CaAg4In2Ga (R-3m, rhombohedral) by r²SCAN -> principal EFG component Vzz at the Ca site -0.03 ×10²¹ V/m², principal EFG component Vzz at the In site 10.9 ×10²¹ V/m², In quadrupolar asymmetry parameter ηQ 0.00, magnitude of the In quadrupole coupling constant 204 MHz, highest ν_NQR(In) 34.1 MHz, principal EFG component Vzz at the Ga site 1.00 ×10²¹ V/m²
La2MgAu4Si3 (P-4m2, tetragonal) by r²SCAN -> average Bader volume of La 21.8 Å³, average Bader volume of Mg 6.0 Å³, average Bader volume of Au 25.7 Å³, average Bader volume of Si 16.7 Å³